At the HSE06 (partly with r2SCAN force constants) + T-matrix and Boltzmann transport level, Se on O's site in monoclinic HfO2 (space group P21/c) (threefold O site, neutral, Se relaxed off the site, 1e20 defects/cm³, averaged over directions) (remark: the same calculation in r2SCAN missed its lab check; the host's anharmonic force constants fit less well than usual) shows a phonon thermal conductivity kph at 300 K for a Casimir length of 20 nm of 4.52 W m⁻¹ K⁻¹, a phonon thermal conductivity kph at 300 K for a Casimir length of 100 nm of 6.65 W m⁻¹ K⁻¹ and a phonon thermal conductivity kph at 300 K for a Casimir length of 1000 nm of 9.16 W m⁻¹ K⁻¹.

At the DFT-r2SCAN level, Ga at the Al position in InAlP2 (space group #115) shows a Bader charge of the Ga atom in charge state 0 of 0.94 e.

At the HISS level, a Li interstitial defect next to C at the O position in α-quartz silicon dioxide (spin-polarized, total moment 1 μB at charge state +2 and 2 μB at charge state +1, not the lowest-energy structure but a metastable one at charge state +1) (remark: one charge is never the lowest (negative U); the pair isn't bound at some charges; other motions may carry the capture; one vibration describes it poorly; from an extrapolated curve; such barriers missed their lab check, and real ones can be far lower) shows a ΔEb for h⁺ capture (Marcus), initial charge state +1 of 0.19 eV.

According to PBEsol on HSE06 geometries, Ca at the Al position next to C at the O position in corundum (aluminium oxide) (charge -1, spin 1, about C1 symmetry, nucleus: O with 4 Al at 1.85 to 2.01 Å, 2.63 Å from the atom with the most spin) has a Fermi contact hyperfine coupling a_iso of ¹⁷O of -11.3 MHz, an anisotropic ¹⁷O hyperfine coupling constant b (A∥ = a + 2b) of -4.56 MHz, a CQ(¹⁷O) of 2.38 MHz and a N↑ − N↓ in the atom's Voronoi cell of 0.057 electrons.

At the ωB97M-V/SMD//B3LYP-D4 level, the wet-etch reaction in which liquid water breaks the Ge-Ge bond of germanium modeled as a Ge(GeH3)(OH)2-GeH3 cluster (microsolvated by 6 additional waters, in pure water, direct adduct-free channel) (remark: this method missed its lab check; the change with temperature is unreliable; ωB97M-V's barriers for Ge and SiGe are far above those from measured etch rates) shows a Gibbs free energy barrier at 80 °C (largest rise from the reactants or any preceding minimum) of 140.5 kJ mol⁻¹, a log10 of the reaction rate per bond in 1/s from the Eyring equation for pure water at 80 °C of -7.9, a Gibbs free energy barrier at 160 °C (largest rise from the reactants or any preceding minimum) of 156.6 kJ mol⁻¹ and a log10 of the reaction rate per bond in 1/s from the Eyring equation for pure water at 160 °C of -5.9.

At the DD-PBE0 on HSE06 geometries level, Zn at the Ga position next to Ca at the Ga position in wurtzite gallium(III) nitride (charge -1, spin 1/2, about Cs symmetry, nucleus: Ga with 4 N at 1.91 to 1.96 Å, 3.42 Å from the atom with the most spin, mean of 2 alike) shows a ⁶⁹Ga quadrupole coupling constant of -11.6 MHz and a N↑ − N↓ in the atom's Voronoi cell of -0.002 electrons.

According to DFT-PBEsol, Be migration by the vacancy mechanism in MgO (space group Fm-3m) (path: the lowest for long-range travel, on Mg's site, paired with a vacancy of Mg, charge -2) (remark: a rival form or path lies close; not checked against measurements) has a lowest principal value of the elastic dipole difference, saddle point minus orientation-averaged ground state (positive = expansive) of -3.3 eV, a middle principal value of the elastic dipole difference between the transition state and the orientational average of the ground state, positive for expansion of 1.8 eV and a maximum eigenvalue of the elastic dipole difference P_saddle − ⟨Pgs⟩, with ⟨ ⟩ the average over orientations (positive = expansive) of 13.9 eV.

At the DFT-PBEsol level, randomly placed Zr atoms on Sc sites in scandium trialuminide (Al3Sc) (space group #221) (c = 5.8/100 per lattice site, or 23% relative to Sc sites only) shows a minimum Zr–Zr nearest-neighbor distance of 4.05 angstrom, a shortest Zr–Sc distance of 4.06 angstrom, a shortest Zr–Al distance of 2.87 angstrom, a minimum Sc–Sc nearest-neighbor distance of 4.06 angstrom, a shortest Sc–Al distance of 2.86 angstrom and a minimum Al–Al nearest-neighbor distance of 2.86 angstrom.

At the r2SCAN molecular dynamics level, the recoil ejection of ZrF from the surface of initially bare monoclinic ZrO2(-111), then modified (O replaced by 2 F: 0.8 per nm²) (kick along the outward normal to the group ZrF as a whole with ligands that it shared with its neighbours, which has 5 Zr-O, 1 Zr-F and 1 F-Zr bonds to the surface and whose Zr lies 1.15 Å below the highest atom, 1.33 nm² cell at 0 K, one trajectory after a recoil of 21.11 eV, the departing fragment being the kicked atoms with any ligands that hung on them, less any that have broken away) (remark: may be off, as the trajectory didn't conserve energy well) shows an out-of-plane kinetic energy of the departing fragment at 8.81 fs of 19.20 eV, an out-of-plane kinetic energy of the departing fragment at 18.42 fs of 15.69 eV, an out-of-plane kinetic energy of the departing fragment at 29.01 fs of 11.84 eV, an out-of-plane kinetic energy of the departing fragment at 39.51 fs of 8.44 eV, an out-of-plane kinetic energy of the departing fragment at 55.5 fs of 4.20 eV and an out-of-plane kinetic energy of the departing fragment at 75.87 fs of 2.46 eV.

At the RPBE//rev-vdW-DF2 level, dissociation of adsorbed SiH2SiH2 into 2 adsorbed SiH2 on the Si-terminated Mo3Si(110) surface precovered with 5.9 O per nm² (lateral cell area: 1.35 nm²) (remark: the saddle has no imaginary mode on a rigid slab; the layer rearranges into a higher form than its reference, and a lower one may exist) shows a change in apparent activation energy relative to the clean surface, both measured from the gas phase of 0.05 eV.

According to ωB97M-V/C-PCM//B3LYP-D4, Mo-O bond breaking by HF2⁻(aq) in MoO3 modeled as a MoO2(OH)-OMoO2OH cluster (4 added explicit waters, c(etchant) = 1 mol/L, via initial addition of the new group to the metal) (remark: this method missed its lab check; includes the metal's uptake of water; the metal may hold too few waters; forms with a further bridge, which can be much lower, were left out) has a G_rel of the reactant complex (RC) at 25 °C, with the infinitely separated reactants set to zero of -23.5 kJ mol⁻¹, a Gibbs energy of activation Δ‡G for TS1 measured from the isolated reactants (formation of the Mo-F bond, 25 °C) of -13.8 kJ mol⁻¹, a ΔG(INT1) at 25 °C relative to separated reactants (scissile bond intact, incoming non-water ligand coordinated to the metal) of -78.3 kJ mol⁻¹, a Gibbs energy change from the separated reactants to transition state 2 (formation of the Mo–F bond accompanied by hydrogen transfer) at 25 °C of -43.1 kJ mol⁻¹, a G_rel of intermediate 2 after coordination of a new non-water ligand to the metal and before bond cleavage (25 °C, reference: separated reactants) of -82.0 kJ mol⁻¹ and a Gibbs energy ΔG of transition state 3 (hydrogen transfer step) with respect to infinitely separated reactants at 25 °C of -59.3 kJ mol⁻¹.

At the r2SCAN+rVV10 level, the etch step *TiF3 + HF(g) → *TiF3-F + H (on 1 O), where F is shared with Ti, Sr and Sr (HF splitting its H-F bond; once the site has reacted with 3 HF) on bare tetragonal SrTiO3(001), TiO2-ended (1.21 nm² cell) (remark: not checked against measurements) shows an activation energy barrier, intermediate as reference of 0.53 eV and a transition-state energy relative to the separated reactants of -0.55 eV.

According to ωB97M-V/C-PCM//B3LYP-D4, the reaction Si(OH)(CH3)(OSiH3)2 + H2O2 → Si(OH)(OCH3)(OSiH3)2 + H2O in aqueous solution (solutes in molecular (undissociated) form, 1 M in pure water, implicit solvation only) (remark: checked against only a few measurements) has a free energy of reaction ΔGr (T = 25 °C) of -323.8 kJ mol⁻¹.

According to DFT-r2SCAN, an O atom (bonded to 1 Ga and 3 Zn at 1.97 to 2.08 Å) in non-crystalline Ga-Zn oxide of metal composition Ga:Zn = 1:2 (sample 3, generated by quenching, no defect introduced) (remark: such values missed their lab check; a learned potential made the glass) has a ¹⁷O QCC (C_Q) of 2.48 MHz and a ηQ of 0.83.

At the rev-vdW-DF2 level, the reaction Ti(C6H6)2(g) + SiH3CH3(g) → TiSi(s) + 19/9 C6H6(g) + 2 H2(g) + 1/3 CH4(g) (remark: this method missed its lab check, putting depositions too far uphill) shows an electronic contribution to the reaction energy of -1.18 eV, a reaction free energy at 200 °C with each gas at 1 bar of -2.59 eV, a reaction free energy at 300 °C with each gas at 1 bar of -2.86 eV and a reaction free energy at 400 °C with each gas at 1 bar of -3.13 eV.

According to r2SCAN with half a core hole, an O atom (neighbours Ga at 1.82 Å (which has 4 O), Zn at 1.90 Å (3 O), Zn at 1.95 Å (4 O); 3.13 Å from the defect) at an O vacancy (charge 0; the missing O was bonded to 3 Zn; nearest metals Zn at 1.6 Å, Zn at 1.7 Å, Zn at 2.1 Å, Zn at 3.0 Å and Zn at 3.0 Å) in non-crystalline In–Ga–Zn oxide with [In]:[Ga]:[Zn] = 1:1:4 (remark: such values missed their lab check; a learned potential made the glass) has a ΔE_onset (O K-edge XAS, relative to the same atom without the defect) of -0.73 eV and a centre-of-gravity shift of the O K-edge absorption spectrum with respect to the same atom in the defect-free cell of 0.11 eV.